Calculated properties

rhombohedral V₂Cr₂Al (R3̄m) by DFT-r2SCAN -> reflectance (450 nm) 55 %, reflectance (550 nm) 57 %, reflectance (633 nm) 54 %, reflectance (650 nm) 53 %
cubic Rb₂CeTeO₆ (Fm3̄m) by DFT-r2SCAN -> mean Bader basin volume (Rb) 20.8 Å³, mean Bader basin volume (Ce) 15.6 Å³, mean Bader basin volume (Te) 8.7 Å³, mean Bader basin volume (O) 13.8 Å³
Ca4InO5 (I4/m) by DFT-r2SCAN -> reflectance (450 nm) 13 %, reflectance (550 nm) 10 %, reflectance (633 nm) 11 %, reflectance (650 nm) 14 %
triclinic CsCuI₂Cl₆ (P1̄) by r²SCAN+rVV10 -> site moments (Cu) 0.24 μB, site moments (I) -0.06 μB
monoclinic Li₃TiV₃O₈ (C2/m) by DFT-r2SCAN -> mean field temperature 351 K, Curie Weiss temperature -128 K
rhombohedral Zr₂V₃Fe (R3̄m) by DFT-r2SCAN -> states at the Fermi level 0.80 per eV per atom
Fe3Ni4Pt (Pmma) by DFT-r2SCAN -> nearest neighbours (Ni–Ni) 2.48 Å, nearest neighbours (Fe–Ni) 2.50 Å, nearest neighbours (Fe–Pt) 2.56 Å
ZrPdZnIn (F-43m) by DFT-r2SCAN -> plasma frequency 5.00 eV, rms Fermi velocity 7.19 ×10⁵ m/s, resistivity times mean free path 14.1 ×10⁻¹⁶ Ω m²
triclinic MgV₂O₂F₆ (P1) by r²SCAN+U -> hole mass (along [1−10]) 3.6 m_e
triclinic Au₄GaSb (P1̄) by DFT-r2SCAN -> elastic constant (C44) 28.8 GPa, elastic constant (C55) 19.8 GPa, elastic constant (C66) 13.4 GPa, elastic constant (C14) -0.5 GPa, elastic constant (C15) 11.5 GPa, elastic constant (C16) 3.5 GPa
hexagonal Y₃Mg₃Pt₂Au (P6̄2m) by DFT-r2SCAN -> bulk modulus 86 GPa
orthorhombic Sc₃Au₉Zn₂ (Immm) by DFT-r2SCAN -> states at the Fermi level 0.46 per eV per atom
triclinic KCu₄(PO₄)₃ (P1̄) by DFT-HSE06 -> sizes of the largest moments within atomic spheres (Cu) 0.79 μB
cubic Ca₃Pd₂₀Si₆ (Fm3̄m) by DFT-r2SCAN -> colour CIELAB (L*) 77, colour CIELAB (a*) 5, colour CIELAB (b*) 5, colour CIELAB (C*) 7
orthorhombic ScCoAl₃ (Pnma) by DFT-r2SCAN -> volume 16.1 Å³/atom
monoclinic Mg₄PdAg₅ (C2/m) by DFT-r2SCAN -> interband ε2 (0.5 eV) 72, interband ε2 (0.75 eV) 27, interband ε2 (1 eV) 13, interband ε2 (1.25 eV) 6.2, interband ε2 (1.5 eV) 3.7, interband ε2 (2 eV) 3.5